First-principles data

r²SCAN gives ZrCu2Ni2Ga (space group Imm2) (+1% biaxial strain in the (001) plane) a DOS within ~0.2 eV of EF of 0.698 states/eV per atom, an E_strained − E_unstrained of 1.528 meV atom⁻¹ and an average in-plane normal stress (+ tensile, − compressive) of 1.866 GPa.

r2SCAN+SOC gives MoZn3 intermetallic (space group No. 123) a DOS within ~0.2 eV of EF of 0.444 states/eV per atom and an avg. Fermi velocity vF of 5.181 10⁵ m/s.

SCAN predicts that WMoRuNi intermetallic (space group No. 47) has a DOS within ~0.2 eV of EF of 0.535 states/eV per atom and an avg. Fermi velocity vF of 5.303 10⁵ m/s.

HISS predicts that BaGa2 intermetallic (space group No. 227) has a DOS within ~0.2 eV of EF of 0.390 states/eV per atom.

MS-PBEl gives NbCu2 intermetallic (space group No. 191) a DOS within ~0.2 eV of EF of 0.312 states/eV per atom and an avg. Fermi velocity vF of 5.241 10⁵ m/s.

MS1 gives CaZn4 intermetallic (space group No. 139) (in the unit cell of CaAl4) (remark: doubtful: the cell isn't fully relaxed) a DOS within ~0.2 eV of EF of 0.521 states/eV per atom.

HSE gives Sc3Co2Ga (space group P4/mmm) (-3.6% uniaxial strain along [001], other dimensions held) a DOS within ~0.2 eV of EF of 0.333 states/eV per atom, a spin polarization ratio near the Fermi energy of 32.30 %, a maximum site-projected spin moment of 1.632 μ_B and a uniaxial stress (+ tensile, − compressive) of -6.464 GPa.

r²SCAN gives RuPtGa2 (space group P4/mmm) a DOS within ~0.2 eV of EF of 0.256 states/eV per atom, an avg. Fermi velocity vF of 5.981 10⁵ m/s, a direction-averaged Drude plasma frequency of 4.948 eV, an ab-plane unscreened plasma frequency of 4.838 eV, a ħω_p,c of 5.161 eV and a ρ × λ (directional average) of 15.89 10⁻¹⁶ Ω m².

WC gives the lanthanum manganese silicide LaMnSi3 (space group No. 107) a DOS within ~0.2 eV of EF of 0.589 states/eV per atom.

r²SCAN predicts that VWRhAg intermetallic (space group No. 47) has a DOS within ~0.2 eV of EF of 0.708 states/eV per atom, an avg. Fermi velocity vF of 3.976 10⁵ m/s, a VRH shear modulus G of 100.1 GPa, a polycrystalline Young's modulus (Hill) of 263.0 GPa, a ν_VRH of 0.314 and an aggregate compressional wave velocity VP of 5.412 km s⁻¹.

BLYP gives β-niobium subnitride a DOS within ~0.2 eV of EF of 0.408 states/eV per atom.

DFT-LDA gives LaAuAs (space group P63/mmc) a DOS within ~0.2 eV of EF of 0.866 states/eV per atom.

r2SCAN-L predicts that Rh2CuV intermetallic (space group No. 225) (remark: doubtful: the average over energy may be far from the value at the Fermi level itself, and can even change the other way) has a DOS within ~0.2 eV of EF of 0.433 states/eV per atom.

HSE gives the strontium cobalt silicide SrCoSi (space group No. 129) a DOS within ~0.2 eV of EF of 0.390 states/eV per atom, a VRH shear modulus G of 32.47 GPa, a polycrystalline Young's modulus (Hill) of 77.10 GPa, an elastic tensor component C11 of 150.7 GPa, an elastic tensor component C12 of 15.26 GPa and an elastic tensor component C13 of 17.27 GPa.

vdW-DF-C09 gives the lanthanum gallium antimonide LaGa2Sb (space group No. 123) a DOS within ~0.2 eV of EF of 0.420 states/eV per atom.

r²SCAN gives SrCaAuAl (space group Amm2) a DOS within ~0.2 eV of EF of 0.805 states/eV per atom, an avg. Fermi velocity vF of 4.344 10⁵ m/s, a direction-averaged Drude plasma frequency of 4.309 eV and a ρ × λ (directional average) of 14.13 10⁻¹⁶ Ω m².